Computed values

Calculations on Cd substituting for In at the (110) antiphase boundary in indium monoarsenide (InAs) (space group F-43m, No. 216) (after sliding sideways from the ideal structure, charge -1) with HSE06 on r²SCAN geometries (remark: not checked against measurements) yield a segregation energy at the site closest to the fault plane (negative = bound) of 0.167 eV and a segregation energy at the lowest-energy site near the fault (negative = bound) of -0.064 eV.

With r²SCAN-D4//ωB97X-D3(BJ), we obtain for the gas-phase dissociation WOCl4(PMe3) → WCl4(PMe3) + O (remark: not checked against measurements) a bond dissociation energy at 0 K of 5.81 eV.

With r²SCAN+SOC + Boltzmann transport with a constant mean free path, we obtain for BaPd (space group Cmcm, No. 63) (r2SCAN structure, axes a < c < b) (remark: not checked against measurements) a three-axis average of the transverse orbital MR at a field-mean free path product of 100 T nm of 5.8 %, a three-axis average of the transverse orbital MR at a field-mean free path product of 1000 T nm of 150 %, an orbital Δρ∥/ρ0 averaged over three axes at Bℓ = 100 T·nm of 1.5 % and an orbital Δρ∥/ρ0 averaged over three axes at Bℓ = 1000 T·nm of 21 %.

With ωB97M-V/C-PCM//B3LYP-D4, we obtain for the aqueous HF + HCl etch step that breaks the Si-O bond of the SiO₂ model cluster Si(OSiH₃)(OH)₂-OSiH₃ (3 further explicit waters, etchant at 1 mol/L, its parts already together, associative path) (remark: this method missed its lab check; the change with temperature is unreliable) a common logarithm of the transition-state theory (TST) rate per bond per second with 1 molar pre-associated etchant at 80 °C of 1.9.

Calculations on a Sn dopant on an Al site in 2H-aluminium nitride (in its lowest form at each charge) with DFT-HSE06 (remark: not checked against measurements) yield a lowest principal value of the elastic dipole tensor for q = -1, EF = E_VBM (positive = expansive) of 18.0 eV, an intermediate principal double-force moment of the defect (elastic dipole, positive = expansive), charge -1, Fermi level at the top of the valence band of 19.3 eV and a largest principal elastic dipole component, q = -1, Fermi level referenced to and set at the VBM (positive sign for lattice dilation) of 19.3 eV.

Calculations on an O atom (bonded to 2 In and 1 Zn at 1.92 to 2.13 Å) in non-crystalline In–Ga–Zn oxide with [In]:[Ga]:[Zn] = 2:1:1 (defect-free, quenched sample 2) with LAK on r²SCAN geometries (remark: such values missed their lab check; a learned potential made the glass) yield an oxygen-17 quadrupolar coupling C_Q of 5.91 MHz.

Calculations on the reaction Y* + TiCl4(g) → [1 Ti in Y's place, with 1 Cl adsorbed]* + YCl3(g) at a top Y atom (originally bonded to 5 O) on pristine bixbyite Y₂O₃(111) surface (1.94 nm² cell) with rev-vdW-DF2//r²SCAN+rVV10 (remark: not checked against measurements) yield a reaction energy of the conversion of -1.34 eV.

Experimentally, V2O3 (R-3c) has a formation enthalpy of -1230 kJ/mol (298 K). With optB88-vdW//rev-vdW-DF2, we obtain for corundum vanadium trioxide (space group R-3c, No. 167) (remark: not checked against measurements; open d shells are described poorly without a U) a ΔHf of -2.54 eV/atom.

Calculations on gaseous SnCl3(NEt2) (name: trichloro(diethylamido)tin) with binary-encounter-Bethe (BEB) theory on Hartree-Fock orbitals with an ωB97M-V threshold (remark: not checked against measurements) yield a total ionization cross section at an incident electron energy of 70 eV of 24.2 Å², a total ionization cross section at an incident electron energy of 100 eV of 23.5 Å², a total ionization cross section at an incident electron energy of 200 eV of 18.5 Å², a total ionization cross section at an incident electron energy of 500 eV of 10.7 Å² and a total ionization cross section at an incident electron energy of 1000 eV of 6.47 Å².

With r²SCAN+rVV10//rev-vdW-DF2, we obtain for ring fragment cyclo[C(C(CH)(CH₃))CHCHC(CH₃)CHCH] adsorbed on the Ru(0001) facet (remark: the same calculation in rev-vdW-DF2 missed its lab check) a formation energy (reference species: CH₄(g), H₂(g)) of 7.24 eV.

With DFT-r2SCAN, we obtain for an O atom (bonded to 4 In; 2.89 Å from the defect) at an O vacancy holding one H (charge +1; as H on metal; the missing O was bonded to 2 In and 1 Zn; nearest metals In at 2.1 Å, In at 2.1 Å, Zn at 2.2 Å, In at 3.2 Å and Zn at 3.2 Å) in non-crystalline In–Ga–Zn oxide with [In]:[Ga]:[Zn] = 5:1:3 (remark: not checked against measurements; a learned potential made the glass; without the cell's charged background, about 0.2 eV higher per unit of positive charge; with the core hole its sign may differ) an initial-state ΔBE(O 1s) vs. the O mean in the defect-free film of 0.53 eV and an initial-state O 1s core-level binding energy shift relative to the same atom in the defect-free structure of 0.00 eV.

With rev-vdW-DF2, we obtain for SiClOC(CH₃)(CHC(CH₃)(O))(ads) → acac(ads) + SiCl(ads) on CoSi(100) (Co/Si-terminated) (acac: acetylacetonate) (remark: this method missed its lab check; the saddle has no imaginary mode on a rigid slab) a forward barrier Ea,fwd, referenced to the adsorbed reactant of 0.61 eV.

Calculations on diffusion of the Al vacancy along the coincidence interface of IrAl(110) with Ta-terminated WC-type TaN(0001) (matched at 9:16 surface cells, rotated by 5.9°, TaN strained by -0.4% and -4.2%) with RPBE (remark: the same calculation in r2SCAN missed its lab check; an idealized interface; the vacancy's energy stays off the bulk's even in the second layer) yield an energy of the defect at the boundary minus that of the same defect in bulk IrAl of 0.83 eV.

Calculations on Mg-Zr co-doped wurtzite Al₀.₇₅Sc₀.₂₅N with 4.17% Mg and 4.17% Zr on the cation sites (stress-free, one quasi-random Al32Sc12Zr2Mg2N48 cell) with DFT (LDA) (remark: not checked against measurements) yield a cell parameter a of 3.240 Å and a c-axis lattice constant of 4.938 Å.

Calculations on Si-O bond breaking by HF(aq) plus H₃O⁺(aq) in SiO₂ modeled as a Si(OH)₂F-OSi(OH)₃ cluster (3 further explicit waters, etchant at 1 mol/L, its parts already together, associative path) with LC-ωPBE-D3(BJ)/SMD//B3LYP-D4 (remark: this method missed its lab check; the change with temperature is unreliable) yield a common logarithm of the transition-state theory (TST) rate per bond per second with 1 molar pre-associated etchant at 80 °C of 4.6.

Measurements on NbSi2 (P6222) find a work function of 4.18 eV (298 K). With RPBE//rev-vdW-DF2, we obtain for the (10-12) facet of niobium disilicide (NbSi₂) (space group P6₄22, No. 181) (outer planes as cut: Si2/Si/NbSi/Nb at depths of 0.0/0.5/0.9/1.3 Å) (remark: not checked against measurements) a work function of 4.71 eV.